{"compound": "Ga2PdPtTi2", "space_group": "P-6m2, no. 187", "system": "Pb atom occupying a Ga lattice site (Pb_Ga) (next to 3 Pd, 2 Pt and 6 Ti), 1-in-12 replacement", "method": "HSE06", "average DOS within approximately ±0.4 eV of the Fermi level [states/eV per atom]": 0.468}
{"compound": "SrLaRu2Ge2", "space_group": "P4mm", "system": "neutral Ru-on-La antisite, 24-atom cell", "method": "HISS", "average DOS within approximately ±0.4 eV of the Fermi level [states/eV per atom]": 0.465}
{"compound": "Ba2Mg17", "space_group": "R-3m", "system": "K substituting for Ba, 1 in 4", "method": "HSE06", "average DOS within approximately ±0.4 eV of the Fermi level [states/eV per atom]": 0.452}
{"compound": "Ta4V2C3", "space_group": "P3m1", "system": "neutral C vacancy (site 2 of 3), 36-atom cell", "method": "r2SCAN+SOC", "average DOS within approximately ±0.4 eV of the Fermi level [states/eV per atom]": 0.494}